{"formula": "Eu₂NiH₆", "sg": "I4/mmm", "xc": "r2SCAN meta-GGA", "reflectance trough wavelength [nm]": 620, "reflectance at the local minimum of the reflection spectrum [%]": 12}
{"formula": "CoPdPt₂", "sg": "P4/mmm", "xc": "r2SCAN meta-GGA", "volume dependence of the magnetic moment, ∂ln m/∂ln V": 0.15, "bulk modulus B [GPa]": 225}
{"formula": "PdPtSb", "sg": "Pnma", "xc": "r2SCAN meta-GGA", "Bader volume averaged over Pd sites [Å^3]": 17.4, "Bader volume averaged over Pt sites [Å^3]": 19.8, "Bader volume averaged over Sb sites [Å^3]": 17.9}
{"formula": "YIrSn", "sg": "Pnma", "xc": "r2SCAN meta-GGA", "average net Bader charge per Y atom [e]": 1.72, "average net Bader charge per Ir atom [e]": -1.85, "average net Bader charge per Sn atom [e]": 0.13}